Computed values

one-shot HSE06 on r²SCAN+rVV10 orbitals and geometries gives an unsupported (101) nanosheet comprising 5 cationic layers of t-Hf₀.₅Zr₀.₅O₂ (P42/nmc) (clean (1×2) surface unit cell, Hf planes alternating with Zr planes, indexed to a 3.6 × 3.6 × 5.2 Å bulk cell) (remark: not checked against measurements) a γ_surf (mean of both faces) of 1.1 J/m^2, a relative energy ΔE referenced to monoclinic P21/c bulk of 447.2 meV per cation and an energy of the uncleaved crystal above the bulk monoclinic phase (space group P21/c) of 125.9 meV per cation. r²SCAN+rVV10 predicts that a polar o-phase (Pca21) HfO₂ (100) film with 3 layers of metal ions and vacuum on both sides (without surface passivation, polar axis along [001]) (remark: not checked against measurements; it may have no barrier to the lower form; only metastable) has a γ_surf (mean of both faces) of 2.7 J/m^2, a relative energy ΔE referenced to monoclinic P21/c bulk of 1484.3 meV per cation, an energy relative to the most stable structure found for this film of 464 meV per cation and an unsigned vacuum potential jump ΔV_vac between opposite faces of 0.00 eV. r²SCAN on r²SCAN+rVV10 geometries predicts that a free-standing (010) film of 8 cation layers cut from polar orthorhombic (Pca21) ZrO2 (polar axis c, bare) (remark: not checked against measurements) has a γ_surf (mean of both faces) of 1.9 J/m^2, a relative energy ΔE referenced to monoclinic P21/c bulk of 439.5 meV per cation, an energy of the uncleaved crystal above the bulk monoclinic phase (space group P21/c) of 50.0 meV per cation and an unsigned vacuum potential jump ΔV_vac between opposite faces of 0.00 eV.